Calculated properties

| compound | theory | remark | result |
|---|---|---|---|
| +0.5%-strained rhodium (111) surface with adsorbed O atoms | the mean of r2SCAN and BEEF-vdW | - | O adatom adsorption energy (1/4 ML) -1.95 eV; E_ads(O) from 1/4 to 1/2 ML -1.59 eV; differential O chemisorption energy (1/2 → 1 ML) -0.74 eV; work function change at 1/4 ML 0.59 eV; ν⊥(O) at 1/4 ML 460 cm⁻¹; ΔE for exchanging the top two layers in the presence of oxygen 0.00 eV per atom |
| O adsorbed on monolayer Re on Pt(111) under -3% strain | the mean of r2SCAN and BEEF-vdW | - | O adatom adsorption energy (1/4 ML) -3.25 eV; E_ads(O) from 1/4 to 1/2 ML -3.18 eV; differential O chemisorption energy (1/2 → 1 ML) -2.87 eV; work function change at 1/4 ML -0.06 eV; ν⊥(O) at 1/4 ML 530 cm⁻¹; ΔE for exchanging the top two layers in the presence of oxygen 0.60 eV per atom |
| +1%-strained palladium (111) surface with adsorbed O atoms | r2SCAN (VASP, free layers: 2, k points: 12, layers: 4) | - | O adatom adsorption energy (1/4 ML) -1.65 eV; ν⊥(O) at 1/4 ML 457 cm⁻¹ |
| oxygen on a monolayer of Sc on Y on Sc(0001) at +2% strain | BEEF-vdW (Quantum ESPRESSO, free layers: 2, k points: 12, layers: 4) | a layer is far from its own lattice | O adatom adsorption energy (1/4 ML) -6.41 eV; E_ads(O) from 1/4 to 1/2 ML -6.51 eV |
| oxygen adsorbed on Pd(111) with a subsurface Pt layer | the mean of r2SCAN and BEEF-vdW | - | O adatom adsorption energy (1/4 ML) -1.34 eV; ν⊥(O) at 1/4 ML 459 cm⁻¹; ΔE for exchanging the top two layers in the presence of oxygen 0.11 eV per atom |
| O adsorbed on monolayer Ir on Pd(111) under -3% strain | PET-MAD (a learned potential) | - | O adatom adsorption energy (1/4 ML) -3.50 eV; E_ads(O) from 1/4 to 1/2 ML -2.72 eV; differential O chemisorption energy (1/2 → 1 ML) -0.95 eV; ν⊥(O) at 1/4 ML 553 cm⁻¹ |
| O adsorbed on monolayer Al on Nb(110) under -3% strain | the mean of r2SCAN and BEEF-vdW | - | O adatom adsorption energy (1/4 ML) -4.15 eV; ν⊥(O) at 1/4 ML 380 cm⁻¹; ΔE for exchanging the top two layers in the presence of oxygen 0.28 eV per atom |
| O adsorbed on monolayer Al on Rh(111) under +5% strain | the mean of r2SCAN and BEEF-vdW | - | O adatom adsorption energy (1/4 ML) -4.75 eV; ν⊥(O) at 1/4 ML 465 cm⁻¹; ΔE for exchanging the top two layers in the presence of oxygen 0.77 eV per atom |
| atomic oxygen on the Pd monolayer supported on Rh/Ir(111) | r2SCAN (our DFT code, cutoff ev: 520, free layers: 3, k points: 16, layers: 7, vacuum ang: 18) | - | O adatom adsorption energy (1/4 ML) -1.17 eV; work function change at 1/4 ML 0.74 eV |
| +0.5%-strained rhenium (0001) surface with adsorbed O atoms | r2SCAN (VASP, free layers: 2, k points: 12, layers: 4) | - | O adatom adsorption energy (1/4 ML) -3.76 eV; work function change at 1/4 ML 0.10 eV |
| +2%-strained cobalt (0001) surface with adsorbed O atoms | r2SCAN (VASP, free layers: 3, k points: 12, layers: 6) | - | O adatom adsorption energy (1/4 ML) -2.85 eV; E_ads(O) from 1/4 to 1/2 ML -2.05 eV; differential O chemisorption energy (1/2 → 1 ML) -1.14 eV |
| oxygen on Ag(111) at +2% strain | PET-MAD (a learned potential) | - | O adatom adsorption energy (1/4 ML) -1.54 eV; E_ads(O) from 1/4 to 1/2 ML -0.35 eV; differential O chemisorption energy (1/2 → 1 ML) 0.99 eV; ν⊥(O) at 1/4 ML 344 cm⁻¹ |
| O adsorbed on monolayer Re on Ir(111) under +2% strain | HSE06 (our DFT code, free layers: 2, k points: 12, layers: 4, vacuum ang: 20) | - | O adatom adsorption energy (1/4 ML) -3.68 eV; work function change at 1/4 ML -0.07 eV |
| oxygen on a monolayer of Co on Cu(111) at +3% strain | r2SCAN (our DFT code, free layers: 2, k points: 12, layers: 4) | - | O adatom adsorption energy (1/4 ML) -3.50 eV |
| oxygen adsorbed on -2%-strained Re(0001) with a subsurface Tc layer | r2SCAN (our DFT code) | - | O adatom adsorption energy (1/4 ML) -3.71 eV; work function change at 1/4 ML 0.22 eV |
| oxygen on a monolayer of Ru on Au(111) | r2SCAN (VASP, four layers) | - | O adatom adsorption energy (1/4 ML) -4.21 eV; E_ads(O) from 1/4 to 1/2 ML -3.43 eV |
| oxygen on a monolayer of Rh on Rh on Os(0001) | r2SCAN (our DFT code, free layers: 2, k points: 12, layers: 6) | - | O adatom adsorption energy (1/4 ML) -2.46 eV; E_ads(O) from 1/4 to 1/2 ML -1.76 eV |
| -3%-strained iridium (111) surface with adsorbed O atoms | the mean of r2SCAN and BEEF-vdW | - | O adatom adsorption energy (1/4 ML) -1.42 eV; E_ads(O) from 1/4 to 1/2 ML -1.10 eV; differential O chemisorption energy (1/2 → 1 ML) 0.2 eV; work function change at 1/4 ML 0.33 eV; ν⊥(O) at 1/4 ML 523 cm⁻¹; ΔE for exchanging the top two layers in the presence of oxygen 0.00 eV per atom |
| +5%-strained platinum (111) surface with adsorbed O atoms | BEEF-vdW (VASP, free layers: 2, k points: 12, layers: 4) | - | O adatom adsorption energy (1/4 ML) -1.32 eV; work function change at 1/4 ML 0.17 eV |
| O* on the Ru(0001)-supported Co monolayer | r2SCAN (our DFT code, four layers) | - | O adatom adsorption energy (1/4 ML) -3.22 eV; ν⊥(O) at 1/4 ML 428 cm⁻¹ |
| oxygen on a monolayer of Pt on Au on Ag(111) | BEEF-vdW (VASP, free layers: 2, k points: 12, layers: 4) | - | O adatom adsorption energy (1/4 ML) -1.41 eV |
| oxygen adsorbed on +1%-strained Os(0001) with a subsurface Ru layer | the mean of r2SCAN and BEEF-vdW | - | O adatom adsorption energy (1/4 ML) -2.72 eV; E_ads(O) from 1/4 to 1/2 ML -2.19 eV; differential O chemisorption energy (1/2 → 1 ML) -1.59 eV; work function change at 1/4 ML -0.02 eV; ν⊥(O) at 1/4 ML 486 cm⁻¹; ΔE for exchanging the top two layers in the presence of oxygen -0.14 eV per atom |
| oxygen on a monolayer of Co on Ni(111) at +1% strain | RPA (VASP) | - | O adatom adsorption energy (1/4 ML) -2.51 eV |
| oxygen adsorbed on +1%-strained Ir(111) with a subsurface Os layer | BEEF-vdW (Quantum ESPRESSO, free layers: 2, k points: 12, layers: 4) | - | O adatom adsorption energy (1/4 ML) -1.44 eV; work function change at 1/4 ML 0.61 eV |